Simulation summary

[RPBE//r²SCAN+rVV10] amorphous Al₂O₃ slab carrying 7.2 F atoms per nm² of surface, etch step *AlF2 + HF(g) → *AlF2-F + H (on 1 O) (HF splitting its H-F bond), one Al at the site, starting with bonds of 1.65 and 1.72 Å to F and of 1.79 and 1.82 Å to O, simulation cell of 1.11 nm² (remark: not checked against measurements; one patch of a glass that a learned potential made; one site of one small amorphous model; other bonds change too; the surface is metastable, as it has a lower form): energy change for the same dissociation from isolated reactants to the lowest-energy product found, in any bonding arrangement = -1.48 eV